perovskite-type Rh3ErB by r2SCAN (remark: 4f moments left out) -> volume scaling exponent of the magnetic moment 7.01, incompressibility K 201 GPa
Ba2GaF8 (barium gallium fluoride) (P-1) by r2SCAN -> volume scaling exponent of the magnetic moment 0.05, incompressibility K 52.9 GPa
Zr6CoGe2 (P-62m) by r2SCAN -> volume scaling exponent of the magnetic moment 12.5, incompressibility K 122 GPa
intermetallic Y4PdIn (F-43m) by r2SCAN -> volume scaling exponent of the magnetic moment 4.92, incompressibility K 61.0 GPa
Y6PtTe2 (yttrium platinum telluride) (P-62m) by r2SCAN+rVV10 -> volume scaling exponent of the magnetic moment 1.17, incompressibility K 66.1 GPa
TiSnSe (P4/nmm) by r2SCAN -> volume scaling exponent of the magnetic moment 11.8, incompressibility K 92.3 GPa
intermetallic HfMn3 (P3m1) by r2SCAN -> volume scaling exponent of the magnetic moment 1.26, incompressibility K 81.4 GPa
Co3FeS4 (cobalt iron sulfide) (P-43m) by r2SCAN -> volume scaling exponent of the magnetic moment 0.62, incompressibility K 44.3 GPa
Pt2AlO6 (Pnnm) by r2SCAN -> volume scaling exponent of the magnetic moment 0.08, incompressibility K 167 GPa
EuRh2Ge2 (europium rhodium germanide) (I4/mmm) by r2SCAN -> volume scaling exponent of the magnetic moment 0.02, incompressibility K 105 GPa
intermetallic BaSr2Ca10 (Fmmm) by r2SCAN -> volume scaling exponent of the magnetic moment 0.49, incompressibility K 14.3 GPa
intermetallic ScMg4 (I4/mmm) by r2SCAN -> volume scaling exponent of the magnetic moment 0.63, incompressibility K 42.9 GPa
MnNi5P (manganese nickel phosphide) (P4/mmm) by r2SCAN -> volume scaling exponent of the magnetic moment 0.77, incompressibility K 192 GPa
Sr3Ti2O6 (strontium titanium oxide) (Immm) by r2SCAN+U -> volume scaling exponent of the magnetic moment 0.34, incompressibility K 123 GPa
Ti2VFe (P4/mmm) by r2SCAN -> volume scaling exponent of the magnetic moment 2.32, incompressibility K 147 GPa
intermetallic Mn3Pd12Ga (P4/mmm) by r2SCAN -> volume scaling exponent of the magnetic moment 0.34, incompressibility K 165 GPa
intermetallic HfTiCoIr (F-43m) by r2SCAN -> volume scaling exponent of the magnetic moment 0.86, incompressibility K 190 GPa
double perovskite ReCaSr2O6 by r2SCAN -> volume scaling exponent of the magnetic moment 0.30, incompressibility K 125 GPa
RhAgAsO6 (P-31c) by r2SCAN -> volume scaling exponent of the magnetic moment 2.87, incompressibility K 97.2 GPa
YNbSi (yttrium niobium silicide) (P4/nmm) by r2SCAN -> volume scaling exponent of the magnetic moment 0.28, incompressibility K 107 GPa
TmFe2Ge2 (I4/mmm) by r2SCAN (remark: 4f moments left out) -> volume scaling exponent of the magnetic moment 0.57, incompressibility K 119 GPa
intermetallic Nb6Mn5Fe (Immm) by r2SCAN -> volume scaling exponent of the magnetic moment 2.69, incompressibility K 222 GPa
IrWO6 (iridium tungsten oxide) (P21/c) by r2SCAN -> volume scaling exponent of the magnetic moment -1.27, incompressibility K 38.8 GPa
Sc2TiMnSi2 (scandium titanium manganese silicide) (P-4m2) by r2SCAN -> volume scaling exponent of the magnetic moment 1.28, incompressibility K 96.5 GPa